Task: estimate the optB88-vdW result for a (110) slab of MgNbPt2 [P4/mmm, no. 123] (6.1 Å film).
Answer: density of states within about 0.2 eV of the Fermi energy 0.542 states/eV per atom

Q: What does hybrid DFT (HSE06) give for the (001) surface of Ti2V2C3 [C2/m] (14.8 Å film) (remark: doubtful)?
A: The workfunction is 4.13 eV.